BaTiO₃–CaTiO₃ perovskite superlattice with (111) orientation, period of 2 + 2 cation planes, relaxed to zero stress by DFT (PBEsol) (remark: not checked against measurements) → formation energy relative to 0.5 perovskite BaTiO₃ + 0.5 perovskite CaTiO₃ 155.5 meV per formula unit